Computed values

When the Pb<sub>Al</sub> defect (next to 1 As and 3 Sb) in Al<sub>2</sub>AsSb (#160) (site fraction 1/14) is calculated with GGA-PBE, the theoretical largest E<sub>g</sub> near the Fermi energy is 0.365 eV and the theoretical electronic gap between occupied and empty levels is 0.000 eV. When Hf2TiC3 (Immm) is calculated with GGA-PBE (remark: doubtful: it includes the strain energy of another functional's geometry), the enthalpy of formation is -0.91 eV atom⁻¹. We ran GGA-PBEsol on a B1 BaSe(110) slab (t<sub>film</sub> = 13.9 Å) and found that its E<sub>vac</sub> − E<sub>CBM</sub> is 2.31 eV. As measured, BaSe (cubic, Fm-3m) has an electron affinity of 0.95 eV (298 K). When the Mg<sub>Cu</sub> defect (site 2 of 2) in kesterite-type Cu<sub>2</sub>ZnSnS<sub>4</sub> (site fraction 1/8) is calculated with GGA-PBE, the substitution energy E<sub>sub</sub> is -1.37 eV. When the Ti<sub>Nb</sub> defect in HfNbC<sub>2</sub> (#166) (site fraction 1/7) is calculated with r²SCAN, the cell length a is 3.209 Å, the unit cell dimension c is 15.77 Å, the mean distance between the dopant and its 6 nearest neighbours is 2.236 Å and the change in cell volume per atom is -0.520 %. When a Zn<sub>3</sub>STe<sub>2</sub>(100) slab (#119) (t<sub>film</sub> = 4.2 Å) is calculated with HSE, the theoretical minimum direct energy gap is 2.752 eV. We ran GGA-PBEsol on a SiWO<sub>4</sub>(100) slab (#65) (t<sub>film</sub> = 12.7 Å) and found that its work function is 5.31 eV. When Sb substituting for Te (site 2 of 2) in a sheet of Ge4Te3Se (16.7% Sb) is calculated with GGA-PBE (remark: doubtful: the k-mesh, or the interpolation on it, may be too coarse), the vertical height h between the lowest and highest atoms is 3.284 Å, the mean distance between the dopant and its 5 nearest neighbours is 2.928 Å and the change in the in-plane area per atom is -2.705 %. We ran GGA-PBEsol on a (100)-oriented film of TiIrSi<sub>2</sub> (thickness ≈ 8 Å, indices referred to the ordered cell) and found that its work function is 4.76 eV. We ran PBE+D3(BJ) on the Ta<sub>W</sub> defect (next to 5 S and 1 Se) in W<sub>3</sub>S<sub>5</sub>Se (#8) (site fraction 1/9) and found that its substitution energy E<sub>sub</sub> is -0.77 eV. We ran SevenNet-l3i5+D3(BJ) (machine-learned potential) on the Si<sub>Ga</sub> defect (site 2 of 2) in epsilon-GaSe (site fraction 1/16) and found that its substitution energy E<sub>sub</sub> is 0.60 eV. We ran GGA-PBEsol on Co<sub>2</sub>NiSi<sub>6</sub> (#164) and found that its enthalpy of formation is -0.57 eV atom⁻¹.